DFT results

Formula, System, Method, Share of the mode's kinetic energy (on the defect's C), Share of the mode's kinetic energy (on an Al 1.88 Å from the defect's C), Share of the mode's kinetic energy (on a Ga 1.85 Å from the defect's C), Angle of the motion from the c axis (for the defect's C) [degrees]
sapphire (alumina), "C-Ga pair (C_O–Ga_Al), charge -1, C1 symmetry, local vibrational mode: the only one", r²SCAN, 0.82, 0.07, 0.03, 52